Computed values

According to DFT-PBE, tetragonal TiTaNbCo₉ in P4mm (biaxially strained by +2% in the (001) plane) has a cell parameter a of 3.687 Å, a unit-cell parameter c of 10.61 Å, a crystal density of 9.808 g cm⁻³, a mean nearest-neighbor separation of 2.544 Å, a min. Co–1NN distance of 2.526 Å and a longest Co–X distance (X = first-shell neighbor) of 2.607 Å.